Crystal  Symmetry  Case  Functional  Result
ZnFeAl2Te6  P1  -  r2SCAN+rVV10  net magnetic moment 0.0 μB per atom
PdSi3  P31m, #157  non-spin-polarized  DFT (r2SCAN)  volume 18 Å³ per atom
ThTe2 (thorium ditelluride)  Immm, #71  -  r2SCAN+rVV10  formation energy -1.4 eV per atom
Mg2Sc3ZrON5  Pm  -  hybrid DFT (HSE06)  computed band gap 2.0 eV